manganese aluminum oxide (MnAlO3) (P-1, #2) by r2SCAN+U => band-gap shift per unit pressure -4.1 meV/GPa, calculated band gap volume deformation potential 0.84 eV, calculated dE_g^dir/d ln V 1.21 eV, logarithmic volume derivative of the magnetic moment 0.27, bulk modulus (K) 206 GPa